Computed values

trigonal Sb4SiTe7 [P-3m1]
functional: r2SCAN+rVV10
electron mass (in the ab plane): 0.19 m_e
electron mass (along c): 0.81 m_e

monoclinic Na3GaCr2O6 [C2/m]
functional: r2SCAN+U
formation energy: -2.22 eV per atom

tetragonal Rh4AgIn5 [P4/mmm]
functional: r2SCAN meta-GGA
permittivity at 633 nm (ε1): -2.7
permittivity at 633 nm (ε2): 14

Ti6IrPd [I4/mmm]
functional: r2SCAN meta-GGA
states at the Fermi level per eV per atom of its element (Ti 3d): 1.11
states at the Fermi level per eV per atom of its element (Ir 5d): 0.27
states at the Fermi level per eV per atom of its element (Pd 4d): 0.19

rhombohedral Hf2CN [R-3m]
functional: r2SCAN meta-GGA
unscreened plasma energy of free electrons: 6.94 eV
least unscreened plasma energy over polarisations: 6.65 eV
lowest plasmon: 22.17 eV
plasmonic quality −ε1/ε2 at 633 nm: 0.93
sunlight absorbed by an opaque piece: 37 %
daylight through a 10 nm film: 70 %

Cs3MgBr6 [Cmc21]
functional: r2SCAN+rVV10
theoretical band gap: 0.00 eV

orthorhombic Cs4Hg2PbSn [Amm2]
functional: r2SCAN meta-GGA
nearest neighbours (Hg–Sn): 2.78 Å
nearest neighbours (Hg–Pb): 2.85 Å
nearest neighbours (Cs–Hg): 3.93 Å

Sr2Mo3As3 [P-6m2]
functional: r2SCAN meta-GGA
permittivity at 633 nm (ε1): 15
permittivity at 633 nm (ε2): 15

Sr4Ge5Si2 [P2/m]
functional: r2SCAN meta-GGA
electrons per atom (filled shells, Ge 4s): 1.6
band centre from the Fermi level (filled shells, Ge 4s): -8.36 eV
electrons per atom (filled shells, Ge 4p): 3.2
band centre from the Fermi level (filled shells, Ge 4p): -2.66 eV
electrons per atom (filled shells, Si 3p): 3.2
band centre from the Fermi level (filled shells, Si 3p): -3.67 eV

Ag2Au [Immm]
functional: r2SCAN meta-GGA
states at the Fermi level per eV per atom of its element (Ag 4d): 0.039
states at the Fermi level per eV per atom of its element (Au 5d): 0.062

cubic AgInCr4Te8 [F-43m]
functional: r2SCAN+rVV10
volume: 27.6 Å³ per atom

triclinic MgFe4(PO4)4 [P1]
functional: r2SCAN+U shifted to the HSE06 gap
theoretical onset above band gap: 0.04 eV
onset of direct absorption at 10 per μm: 4.11 eV
direct absorption at 589 nm: 0.56 per μm
efficiency of an ideal solar cell 0.5 μm thick by direct absorption: 7.4 %

Ru5Al4Ge [P4/mmm]
functional: r2SCAN meta-GGA
plasma frequency: 6.84 eV
rms Fermi velocity: 5.90 ×10⁵ m/s
resistivity times mean free path: 7.35 ×10⁻¹⁶ Ω m²
lowest plasma frequency: 5.95 eV
highest plasma frequency: 7.24 eV
resistivity times mean free path along best axis: 6.55 ×10⁻¹⁶ Ω m²

monoclinic In3SnBi2 [C2/c]
functional: r2SCAN+rVV10
interband ε2 (3 eV): 13
interband ε2 (5 eV): 2.4

HgPuCl6 [C2/m]
functional: r2SCAN+rVV10 shifted to the HSE06 gap
refractive index at 589 nm (along b): 2.00
refractive index at 589 nm (at 52° from c): 2.18
refractive index at 589 nm (at 33° from a): 2.28

tetragonal ScZrTi2As2 [I4mm]
functional: r2SCAN meta-GGA
shear modulus: 79.3 GPa
Young's modulus: 197 GPa
Poisson ratio: 0.24
density: 5.94 g/cm³
hydrostatic bulk modulus: 127 GPa
universal anisotropy index: 0.58

tetragonal Zr2Pd3 [I4/mmm]
functional: r2SCAN meta-GGA
mean Bader charge (Zr): 1.69 e
mean Bader charge (Pd): -1.13 e

orthorhombic SrCo(AsO4)(OH) [P2_12_12_1]
functional: r2SCAN+U
mean Bader basin volume (Sr): 16.3 Å³
mean Bader basin volume (Co): 9.3 Å³
mean Bader basin volume (H): 1.7 Å³
mean Bader basin volume (As): 7.7 Å³
mean Bader basin volume (O): 14.3 Å³

TlV2Cl6 [C2/m]
functional: r2SCAN+U+rVV10
volume: 26.6 Å³ per atom

hexagonal Sc3Zn [P6_3/mmc]
functional: r2SCAN meta-GGA
net magnetic moment: 0.00 μB per atom

Au2ZnAl [Cm]
functional: r2SCAN meta-GGA
resistivity times mean free path along worst axis: 19.2 ×10⁻¹⁶ Ω m²

tetragonal Rb4MgH6 [P4/mnc]
functional: r2SCAN shifted to the HSE06 gap
refractive index at long wavelengths: 1.64
electronic permittivity: 2.67
refractive index at 589 nm: 1.68
birefringence at long wavelengths: 0.012
birefringence at 589 nm: 0.012
Abbe number: 18

rhombohedral GaGeS [R-3m]
functional: r2SCAN+rVV10
nearest neighbours (Ge–Ge): 2.36 Å
nearest neighbours (Ga–S): 2.38 Å

triclinic Cs2TlV3F12 [P-1]
functional: r2SCAN+U shifted to the HSE06 gap
refractive index at 589 nm (at 9° from c): 1.58
refractive index at 589 nm (at 22° from a): 1.59
refractive index at 589 nm (nearly perpendicular to the ac plane): 1.62